Simulation summary

At the r2SCAN+U level, Ce3(BO3)2Cl3 (P63/m) shows a 1D u_rms(Ce) at 298 K of 0.092 Å, a 1D u_rms(B) at 298 K of 0.083 Å, a 1D u_rms(O) at 298 K of 0.113 Å and a 1D u_rms(Cl) at 298 K of 0.114 Å.
According to r2SCAN+rVV10, AgInSiSe4 (I-4) (300 K) has a frequency at 50% cumulative lattice thermal conductivity of 23 cm⁻¹ and a frequency at 90% cumulative lattice thermal conductivity of 60 cm⁻¹.